First-principles data

La3Pt2Zn4 (C2/m) by r2SCAN => shear modulus 17.7 GPa, modulus of elasticity 49.3 GPa, Poisson's ratio ν 0.39, theoretical density 8.79 g/cm³, bulk modulus under hydrostatic loading 69.3 GPa, universal anisotropy index A^U 0.42
La2Y2CSb2 (I4/mmm) by r2SCAN+rVV10 => shear modulus 35.3 GPa, modulus of elasticity 90.7 GPa, Poisson's ratio ν 0.29, theoretical density 6.15 g/cm³, bulk modulus under hydrostatic loading 70.6 GPa, universal anisotropy index A^U 1.7
V2RuN (R3m) by r2SCAN => shear modulus 132 GPa, modulus of elasticity 344 GPa, Poisson's ratio ν 0.30, theoretical density 8.11 g/cm³, bulk modulus under hydrostatic loading 288 GPa, universal anisotropy index A^U 0.44
Sc3NbAl8 (R3m) by r2SCAN => shear modulus 92.3 GPa, modulus of elasticity 215 GPa, Poisson's ratio ν 0.17, theoretical density 3.55 g/cm³, bulk modulus under hydrostatic loading 108 GPa, universal anisotropy index A^U 0.02
CrP4O12 (P-1) by r2SCAN+U => shear modulus 31.8 GPa, modulus of elasticity 71.8 GPa, Poisson's ratio ν 0.13, theoretical density 2.69 g/cm³, bulk modulus under hydrostatic loading 28.1 GPa, universal anisotropy index A^U 1.3
MgB9N (R-3m) by r2SCAN => shear modulus 179 GPa, modulus of elasticity 421 GPa, Poisson's ratio ν 0.18, theoretical density 2.60 g/cm³, bulk modulus under hydrostatic loading 215 GPa, universal anisotropy index A^U 0.17 [observed: density 2.57 g/cm³ (trigonal, X-ray density from lattice parameters)]
Ti5Si3N (P63/mcm) by r2SCAN => shear modulus 130 GPa, modulus of elasticity 312 GPa, Poisson's ratio ν 0.20, theoretical density 4.59 g/cm³, bulk modulus under hydrostatic loading 171 GPa, universal anisotropy index A^U 0.01
HfMoAg (P4/nmm) by r2SCAN => shear modulus 70.1 GPa, modulus of elasticity 184 GPa, Poisson's ratio ν 0.31, theoretical density 11.9 g/cm³, bulk modulus under hydrostatic loading 162 GPa, universal anisotropy index A^U 0.13
Sc2MgRh5B2 (P4/mbm) by r2SCAN => shear modulus 88.4 GPa, modulus of elasticity 228 GPa, Poisson's ratio ν 0.29, theoretical density 8.06 g/cm³, bulk modulus under hydrostatic loading 181 GPa, universal anisotropy index A^U 0.04
Ta6CoRu5 (C2/m) by r2SCAN => shear modulus 87.5 GPa, modulus of elasticity 236 GPa, Poisson's ratio ν 0.35, theoretical density 14.7 g/cm³, bulk modulus under hydrostatic loading 257 GPa, universal anisotropy index A^U 0.17
Sr2La4As3O2 (I4/mmm) by r2SCAN+rVV10 => shear modulus 36.3 GPa, modulus of elasticity 92.5 GPa, Poisson's ratio ν 0.28, theoretical density 5.75 g/cm³, bulk modulus under hydrostatic loading 68.8 GPa, universal anisotropy index A^U 0.11
Ag2CuPS4 (I-4) by r2SCAN => shear modulus 13.7 GPa, modulus of elasticity 38.6 GPa, Poisson's ratio ν 0.40, theoretical density 4.57 g/cm³, bulk modulus under hydrostatic loading 66.1 GPa, universal anisotropy index A^U 0.43
KZn4SbO7 (P63mc) by r2SCAN => shear modulus 51.6 GPa, modulus of elasticity 139 GPa, Poisson's ratio ν 0.34, theoretical density 5.47 g/cm³, bulk modulus under hydrostatic loading 148 GPa, universal anisotropy index A^U 0.07
ScZrMo2C3 (Cm) by r2SCAN => shear modulus 108 GPa, modulus of elasticity 275 GPa, Poisson's ratio ν 0.27, theoretical density 6.59 g/cm³, bulk modulus under hydrostatic loading 194 GPa, universal anisotropy index A^U 0.26
C10H18CdN4O8 (C2/m) by r2SCAN+rVV10 => shear modulus 8.6 GPa, modulus of elasticity 23.1 GPa, Poisson's ratio ν 0.34, theoretical density 2.00 g/cm³, bulk modulus under hydrostatic loading 19.9 GPa, universal anisotropy index A^U 18
FeSO3·3H2O (P21/c) by r2SCAN+U+rVV10 => shear modulus 18.8 GPa, modulus of elasticity 48.6 GPa, Poisson's ratio ν 0.29, theoretical density 2.52 g/cm³, bulk modulus under hydrostatic loading 38.9 GPa, universal anisotropy index A^U 0.59 [observed: density 2.55 g/cm³]